Simulation summary

F-43m YPtSb(110) on F-43m CdS(110)
functional: r2SCAN+rVV10
work of separation W_sep: 1.13 J/m^2
shortest nearest-neighbour distance across the interface: 2.57 angstrom
interface dipole Δ: -0.90 eV

TlInTe2 (110)/La2O2S (0001)
functional: r2SCAN+rVV10
work of separation W_sep: 0.32 J/m^2
shortest nearest-neighbour distance across the interface: 3.03 angstrom
interface dipole Δ: 0.12 eV